r2SCAN meta-GGA gives hexagonal IrRhSi2Zn4(11-20) surface in No. 187 (4.0 Å thick film) a mean NN distance of 2.367 Å, a height difference between the highest and lowest nuclei in the film of 2.386 Å and a minimum distance between any two atoms of 2.252 Å. DFT (PBEsol) predicts that a neutral Pd vacancy in YRh2PdGa4 in R-3m (32-atom cell, from the pure elements) has a defect formation energy of 1.12 eV.